DFT results

transition-state theory on HSE06-D3(BJ)//r2SCAN+rVV10 (no better than guessing on published processes) gives the initial uptake of (tert-butyl)phosphine with no inhibitor on bare Si(100), with buckled dimers (p(2×2)) versus amorphous Si2N2O with 1.7 NH2, 3.4 OH and 3.4 NH per nm² (precursor at 10 Pa) (remark: r2SCAN+rVV10 missed its lab check on sticking probabilities; first steps on ideal surfaces, not a film's selectivity; one patch of a glass that a learned potential made; the limits are for a further step that takes 1 s or no time; the slab has a lower form; this approach missed its lab check on selectivity; uptake on bare Si may be too low) a lower bound on log10 of the ratio of the uptake rate on bare Si to that on Si2N2O at 500 °C of 10.2, a lower bound on log10 of the ratio of the uptake rate on bare Si to that on Si2N2O at 600 °C of 8.0, a log10 uptake rate ratio (bare Si/Si2N2O, 500 °C, upper bound) of 14.7 and a log10 uptake rate ratio (bare Si/Si2N2O, 600 °C, upper bound) of 14.9.